{"compound": "corundum-type In2O3(0001) slab", "system": "12.1 Å thick film", "method": "DFT (r2SCAN)", "ionization potential (IP) [eV]": 6.40, "lab value": "In2O3 (Ia-3): ionisation energy 8.15 eV"}
{"compound": "HfC", "space_group": "P63mc", "system": "neutral H interstitial, 32-atom cell", "method": "DFT (PBE)", "maximum host-atom displacement Δr_max [Å]": 0.173}
{"compound": "monoclinic In3Ga2Te3Se2", "space_group": "C2/m", "method": "PW91", "mean density of states in a window of roughly ±0.4 eV centred on EF [states/eV per atom]": 0.416}
{"compound": "rhombohedral GeSb2Se4", "space_group": "R3m", "system": "2D sheet, 1 ML", "method": "revTPSS", "remark": "doubtful: it includes the strain energy of another functional's geometry", "formation energy per atom [eV per atom]": -0.24}